Simulation summary

## Al₃Sc in Pm3̄m, No. 221, Hf atom occupying a Sc lattice site (HfSc)
r2SCAN meta-GGA results
remark: not checked against measurements
E_f − E_f,min for Hf sites, Al-rich limit bounded by zero native defect formation energy: 0.00 eV
E_f − E_f,min for Hf sites, Sc-rich limit bounded by zero native defect formation energy: 0.00 eV
relative formation energy of Hf (most stable site = 0) at chemical potentials midway between the two limits: 0.00 eV